## intermetallic Hf3NbPdIn in Pm
PET-OMat-S (machine-learned potential) results
remark: doubtful: the cell and its end members may not have kept one structure
energy of mixing from Nb4PdIn and Hf4PdIn in the Cmmm structure: 31.62 meV/atom